First-principles data

compound	symmetry	system	method	remark	result	measured
tin magnesium sulfide (Sn4MgS5)	No. 166	-	TPSS	-	calculated band gap Eg 0.00 eV	-
ordered InSe0.25S0.75	No. 8	+1% (100) biaxial strain	r2SCAN+D3(BJ)	-	volume per atom 27.7 Å^3/atom	-
MgCN2	No. 166	-	DFT (r2SCAN)	-	formation enthalpy -0.78 eV/atom	formation enthalpy = -60.3 kcal/mol (298 K)
In2GaAl2N5	Imm2	-	DFT (PBEsol)	-	lowest ω_opt(Γ) (< 0 if imaginary) 89.41 1/cm	-
strontium scandium oxide (SrSc2O4)	No. 40	-	DFT (r2SCAN)	-	calculated Eg (direct) 4.151 eV	-
BaAs2Bi	C2/m	-	DFT (PBEsol)	-	volume per atom 30.0 Å^3/atom	-
Ca2ScNbO6	Fm-3m	-	DFT (LDA)	doubtful	hole effective mass mh* harmonically averaged over directions 1.266 m0	-
Sb4S5	P21	-	N12-SX	-	calculated Eg (direct) 2.263 eV	-